{"compound": "(001) face of bare monoclinic HfO₂", "system": "ordered monolayer of the thiol C18H38S (R-SH → RS* + H*, R = octadecyl, H* on a surface anion)", "method": "rev-vdW-DF2", "remark": "this kind of calculation missed its lab check; at one density or more, includes a rearrangement of the surface", "energetically most favourable coverage on a per-molecule basis, of 2.53 and 3.79 [molecules/nm²]": 3.79}